First-principles data

When an unsupported 8-cation-layer (011) slab cleaved from ferroelectric o-ZrO₂ (Pca21) ([001] polar axis, 1×2 in-plane cell, 3 OH⁻ per 76 Å² cell bound to the positive side, each balanced by one H⁺ bound to the negative side) is calculated with LDA on r2SCAN+rVV10 geometries (remark: not checked against measurements; includes the effect of the field from its faces' net charge; it may have no barrier to the lower form; rough, as the bare film leaves this phase; only metastable), the total-energy change per pair of compensating surface charges, relative to the bare film, with H₂O consumed (negative if favored) is -1.486 eV. When a free-standing (112) slab of tetragonal (P42/nmc) Hf₀.₅Zr₀.₅O₂ with 8 cation layers (indices defined for lattice constants 3.6, 3.6, 5.2 Å, hafnium and zirconium occupying alternate planes, double-sided adsorption with 5 H₂O per side in a 37 Å² cell) is calculated with one-shot HSE06 on r2SCAN+rVV10 orbitals and geometries (remark: the same calculation in r2SCAN+rVV10 missed its lab check; the film left that phase as it relaxed, and what it became depends on the search; rough, as the bare film leaves this phase), the energy of adsorption on the initially bare film, per H₂O (negative when energetically favoured) is -1.045 eV. We ran r2SCAN on r2SCAN+rVV10 geometries on an unsupported 8-cation-layer (101) slab cleaved from ferroelectric o-HfO₂ (Pca21) (polar axis ∥ c, biaxial strain ε = -3%, 1 × (OH⁻ on the +P face, H⁺ on the −P face) added per 34 Å² surface cell) (remark: not checked against measurements; rough, as the bare film leaves this phase) and found that its total-energy change per pair of compensating surface charges, relative to the bare film, with H₂O consumed (negative if favored) is -2.647 eV.